Computed values

α-cristobalite SiO₂(101) with a single-silanol density of 4.9 nm⁻², band of the C-C stretch of CH bonded to two C and Hf (the higher in wavenumber of 2 such; 4 modes per cell) at the reacting site after the step O-H* + HfCp2Me2 → O-Hf(C5H5)2Me* + CH4, computational cell 1.6 nm² in area by PBEsol (remark: such values missed their lab check in r2SCAN+rVV10; the product may have lower forms) → intensity-weighted mean harmonic frequency 1378 cm^-1